First-principles data

Task: estimate the HSE result for CSe2 (Pa-3) (remark: doubtful: it includes the strain energy of another functional's geometry).
Answer: energy relative to the Cmce structure 1060 meV/atom

Q: What does RPA@r²SCAN give for CO2 (Pbcn)?
A: The energy relative to the Cmce structure is 7.86 meV/atom.